First-principles data

1. C$_2$H$_4$O$_2$N$_2$ (P2$_1$/c): r2SCAN+rVV10 shifted to the HSE06 gap real part of the refractive index at 589 nm with the electric field 18° off the a axis 1.48, refractive index along the b axis at 589 nm 1.71, refractive index at 38° from [001] at a wavelength of 589 nm 1.97
2. MnFeTi(PO$_4$)$_3$ (R3c): r2SCAN+U shifted to the HSE06 gap n(E ⊥ c) at 589 nm 1.85, n (E ∥ c, λ = 589 nm) 1.87
3. CrSnRuO$_6$ (P4$_2$nm): r2SCAN+U shifted to the HSE06 gap n(E ⊥ c) at 589 nm 2.68, n (E ∥ c, λ = 589 nm) 3.48
4. rhombohedral lacunar spinel GaMo$_4$Se$_8$: r2SCAN shifted to the HSE06 gap n(E ⊥ c) at 589 nm 3.78, n (E ∥ c, λ = 589 nm) 3.90
5. C$_3$H$_5$CuIN$_3$S (P2$_1$/c): r2SCAN+rVV10 shifted to the HSE06 gap refractive index along the b axis at 589 nm 1.85, real part of the refractive index at 589 nm with the electric field 7° off the a axis 1.90, 589 nm index of refraction with vibration direction nearly normal to (001) 2.12
6. Cs$_2$CrP$_3$O$_{10}$ (P2$_1$/c): r2SCAN+U shifted to the HSE06 gap refractive index along the b axis at 589 nm 1.60, real part of the refractive index at 589 nm with the electric field 38° off the a axis 1.60, refractive index at 32° from [001] at a wavelength of 589 nm 1.62
7. Tl$_2$RuOF$_5$ (I4mm): r2SCAN shifted to the HSE06 gap n(E ⊥ c) at 589 nm 1.92, n (E ∥ c, λ = 589 nm) 2.03
8. Na$_2$Sc$_2$TiSe$_6$ (C2/m): r2SCAN shifted to the HSE06 gap refractive index at 589 nm normal to the ab plane 2.97, refractive index at 589 nm for light polarized along a 3.23, refractive index along the b axis at 589 nm 3.28
9. BiCuCr$_2$O$_8$ (I-4m2): r2SCAN+U shifted to the HSE06 gap n(E ⊥ c) at 589 nm 2.68, n (E ∥ c, λ = 589 nm) 2.63
10. C3H2N2O3 (P21/c): r2SCAN+rVV10 shifted to the HSE06 gap refractive index along the b axis at 589 nm 1.62, 589 nm index of refraction with vibration direction nearly normal to (001) 1.65, real part of the refractive index at 589 nm with the electric field 4° off the a axis 1.84
11. Na$_2$CuVF$_7$ (Pnma): r2SCAN+U shifted to the HSE06 gap refractive index at 589 nm for light polarized along a 1.56, refractive index along the b axis at 589 nm 1.57, n (E ∥ c, λ = 589 nm) 1.49
12. KRu(PO$_4$)$_2$ (P-1): r2SCAN shifted to the HSE06 gap 589 nm index of refraction with vibration direction nearly normal to (001) 2.27, refractive index at 589 nm for light polarized at 19° to b 2.53, real part of the refractive index at 589 nm with the electric field 42° off the a axis 2.81
13. LiAsSe2 (P1): r2SCAN shifted to the HSE06 gap refractive index at 589 nm for light polarized at 30° to b 3.64, real part of the refractive index at 589 nm with the electric field 17° off the a axis 3.96, refractive index at 23° from [001] at a wavelength of 589 nm 4.19
14. Na2InBS4 (I-4): r2SCAN shifted to the HSE06 gap n(E ⊥ c) at 589 nm 2.28, n (E ∥ c, λ = 589 nm) 2.24
15. Ca$_2$ZrSe$_4$ (Pbam): r2SCAN+rVV10 shifted to the HSE06 gap refractive index at 589 nm for light polarized along a 2.96, refractive index along the b axis at 589 nm 2.94, n (E ∥ c, λ = 589 nm) 3.64
16. MnHCl$_3$ (P-1): r2SCAN+U+rVV10 shifted to the HSE06 gap refractive index at 589 nm for light polarized at 36° to b 1.73, real part of the refractive index at 589 nm with the electric field 32° off the a axis 1.76, refractive index at 589 nm for light polarized at 54° to b 1.88